DFT results

clean Ge(100)-p(2×2) surface with asymmetric dimers, surface Ge atom (bonded to 3 Ge, and to Ti of the adsorbate; 0.4 Å below the adsorbate-free surface's top heavy atom) beside the adsorbed product of the step TiCl4 → TiCl3* + Cl*, coverage = 0.78/nm2 / r2SCAN on r2SCAN+rVV10 geometries (remark: the product may have lower forms) / ground-state Bader charge of Ge: -0.20 e / Bader charge of Ge with the core hole (hole charge included): -0.50 e